{"compound": "amorphous Al2O3 surface bearing 7.2 OH groups per nm²", "system": "reaction O-[C3H9Si]* + ZnEt2 → O-ZnEt* + [C3H9Si]Et (ZnEt2 = diethylzinc) at a full inhibitor layer of (dimethylamino)trimethylsilane (bound by SiMe3(NMe2) + H* → SiC3H9* + C2H7N; 2.7 per nm²), lateral cell area 1.11 nm², under 10 Pa of gas", "method": "transition-state theory on optB88-vdW//r2SCAN+rVV10", "remark": "not checked against measurements; one patch of a glass that a learned potential made; the slab has a lower form; with estimated vibrations", "log10 of the rate constant of the reaction from the adsorbed state in s⁻¹ (250 °C)": -7.9}
{"compound": "wurtzite CoO(0001) with 5.7 bridging OH per nm² (a model of cobalt's native oxide)", "system": "reaction O-H* + Mo(PhEt)2 → O-Mo(PhEt)(PhEt·H)* (Mo(PhEt)2 = bis(ethylbenzene)molybdenum), 1.40 nm² cell, gas at 10 Pa", "method": "transition-state theory on optB88-vdW//r2SCAN+rVV10", "remark": "r2SCAN+rVV10 missed its lab check on sticking probabilities; a lower path may exist; this method nearly closes the oxide's gap; with estimated vibrations", "log10 of the rate constant of the reaction from the adsorbed state in s⁻¹ (250 °C)": -2.2}